PBE+D3(BJ) run on In3Se2S (Cm), ε_biax = -1.5% in the (001) plane finished: mean electron effective mass = 0.11 m_e
r²SCAN run on CdMgSSe (P3m1), uniaxial strain ε = +1.5% along [1-100] finished: mean electron effective mass = 0.19 m_e
PBE+U run on Li2BiNbO6 (R-3) finished: mean electron effective mass = 0.77 m_e
PBE+D3(BJ) run on Ga4TeSe2S (P3m1) finished: mean electron effective mass = 0.12 m_e
GGA-PBEsol run on Ba2YNbO6 (Fm-3m) (remark: doubtful) finished: mean electron effective mass = 0.65 m_e
r²SCAN run on IGZO (R3m), ε_biax = +1.5% in the (0001) plane finished: mean electron effective mass = 0.22 m_e; vs measured: unstrained InGaZnO4 (amorphous): electron mass 0.34 m_e
GGA-PBE run on ZrSi3O8 (C2) finished: mean electron effective mass = 0.73 m_e
GGA-PBEsol run on HfZrGe2O8 (C2/m), keeping the HfZrTi2O8 lattice finished: mean electron effective mass = 0.94 m_e
GGA-PBE run on Pb2ZrHfO6 (P4/mmm) (remark: doubtful) finished: mean electron effective mass = 0.26 m_e
rVV10 run on SnGeS2 (Pmn2_1) finished: mean electron effective mass = 0.35 m_e
rev-vdW-DF2 run on Sc2InGaO6 (P-3m1), ε_biax = -0.8% in the (0001) plane finished: mean electron effective mass = 0.30 m_e
GGA-PBE run on MgHf2O5 (Cmcm) (remark: doubtful) finished: mean electron effective mass = 0.48 m_e
GGA-PBEsol run on YLaSiGeO7 (P1), +3.6% biaxial (010) strain at constant perpendicular cell length finished: mean electron effective mass = 0.50 m_e
GGA-PBE run on Ba2SrHf3O9 (P4/mmm) finished: mean electron effective mass = 0.47 m_e
r²SCAN run on Sr2HfTiO6 (P4/mmm), +1% uniaxial strain along [100] finished: mean electron effective mass = 0.73 m_e
LDA run on Mg6S2SeTe3 (Cm) finished: mean electron effective mass = 0.20 m_e
GGA-PBEsol run on Al2GaN3 (Cm) finished: mean electron effective mass = 0.27 m_e
LDA run on KSb2NbO6 (P4mm) finished: mean electron effective mass = 0.54 m_e
r2SCAN+rVV10 run on GeS2 (P6222) finished: mean electron effective mass = 0.21 m_e
PBE+D3(BJ) run on ZnCdSeTe (Pmm2), uniaxial strain ε = +2% along [010] finished: mean electron effective mass = 0.07 m_e
LAK run on HfZrO4 (C2/m), on the lattice of HfTiO4 (remark: doubtful) finished: mean electron effective mass = 1.69 m_e
vdW-DF-C09 run on WSeS (P-3m1) finished: mean electron effective mass = 0.44 m_e
GLLB-SC run on InGa3N4 (Amm2), ε_biax = -0.5% in the (010) plane finished: mean electron effective mass = 0.12 m_e
revPBE run on bismuth chloride, ultrathin sheet finished: mean electron effective mass = 0.83 m_e
GGA-PBEsol run on BiIn2GaO6 (R3) finished: mean electron effective mass = 0.53 m_e
GFN1-xTB (tight binding) run on W3MoSe8 (P-6m2) (remark: doubtful) finished: mean electron effective mass = 0.93 m_e
GGA-PBEsol run on BaBeSe2 (P3m1) finished: mean electron effective mass = 0.22 m_e
LDA run on Mo2SSe3 (P3m1) finished: mean electron effective mass = 0.64 m_e
GGA-PBE run on BaCaMg2O4 (P4/mmm) finished: mean electron effective mass = 0.29 m_e
GGA-PBE run on In3Al4P3As4 (R3m), +1.6% biaxial strain in the (0001) plane finished: mean electron effective mass = 0.08 m_e
GGA-PBE run on Be2YN2Cl (P-6m2), ε_biax = -1.6% in the (0001) plane finished: mean electron effective mass = 0.99 m_e
SCAN run on MgZnTe2 (P-4m2), ε_biax = +1.6% in the (110) plane finished: mean electron effective mass = 0.14 m_e